DFT results

Crystal & Space group & Method & Remark & ΔH$_{mix}$ relative to CdNi$_{3}$O$_{4}$ (Pm$\bar{3}$n) and SrNi$_{3}$O$_{4}$ (Pm$\bar{3}$n) [meV per atom] \\
\hline
SrCdNi6O8 & Pm-3 & hybrid DFT (HSE06) & doubtful: it includes the strain energy of another functional's geometry & -5.690 \\